When a neutral Sn-on-Si antisite (next to 2 Ge and 2 Si) in Si2GeSn in I212121 (32-atom cell, from the pure elements) is calculated with PET-MAD-S 1.6 (machine-learned potential), the defect formation energy is 0.12 eV.
We ran PBEsol on a neutral missing gallium atom (v_Ga) (site 2 of 3) in Ga4Au3La2Mg in P-4m2 (relative to the pure elements, supercell of 30 atoms) and found that its defect formation energy is 1.61 eV.
We ran PBEsol+D3(BJ) on a neutral As vacancy in Ca2AsH in Cmcm (32-atom cell, from the pure elements) (remark: doubtful: it includes the strain energy of another functional's geometry) and found that its defect formation energy is 4.10 eV.
We ran SevenNet-0 (machine-learned potential) on a neutral phosphorus antisite on the indium site (P_In) (site 3 of 3) in Ga4In3P5As2 in Cm (relative to the pure elements, supercell of 42 atoms) and found that its defect formation energy is 0.52 eV.
We ran optB88-vdW on a neutral missing hafnium atom (v_Hf) (6-fold site) in Sn2AlHf5 in C2/c (relative to the pure elements, supercell of 32 atoms) (remark: doubtful: it includes the strain energy of another functional's geometry) and found that its defect formation energy is 1.55 eV.
When a neutral Mn vacancy in MnRhAsO in P4/nmm (32-atom cell, from the pure elements) is calculated with r2SCAN, the defect formation energy is 1.39 eV.
When a neutral La-on-Ta antisite in LaTa2Ir2 in I4/mmm (25-atom cell, from the pure elements) is calculated with HSE06 (remark: doubtful: it includes the strain energy of another functional's geometry), the defect formation energy is 1.26 eV.
When a neutral sulfur antisite on the selenium site (S_Se) in ordered PbS0.25Se0.25Te0.5 in Pm (relative to the pure elements, supercell of 32 atoms) is calculated with r2SCAN, the defect formation energy is 0.11 eV.
We ran PBEsol on a neutral missing molybdenum atom (v_Mo) in Mo2C in Pnnm (in the molybdenum-rich limit, using a cell of 24 atoms) and found that its defect formation energy is 3.03 eV.
When a neutral Pd-on-Co antisite (next to 1 Pd and 6 Te) in Co2PdNiTe6 in R3 (30-atom cell, from the pure elements) is calculated with PBEsol, the defect formation energy is -0.35 eV.
We ran HSE06 on a neutral cesium antisite on the silver site (Cs_Ag) in AgLuCs2Cl6 in Fm-3m (relative to the pure elements, supercell of 40 atoms) (remark: doubtful: it includes the strain energy of another functional's geometry) and found that its defect formation energy is -1.46 eV.
When a neutral missing selenium atom (v_Se) (site 2 of 8) in ordered Cd0.875Zn0.125Se in Cm (relative to the pure elements, supercell of 32 atoms) is calculated with r2SCAN, the defect formation energy is 3.02 eV.